DFT results

Task: estimate the HSE result for F on O's site in a stack of monoclinic HfO2(010) between TiN(001) electrodes (4.4 Å from the electrode's outer plane at interface 1, in the monoclinic HfO2, at a site bonded to 3 Hf, 9.4×10¹³ per cm²) (remark: one site in one model; includes another atom's leaving its site; includes a wider rearrangement of the stack; not checked against measurements).
Answer: E$_f$ at the electrode's E$_F$ (F$_2$ and O$_2$ molecule references) -1.93 eV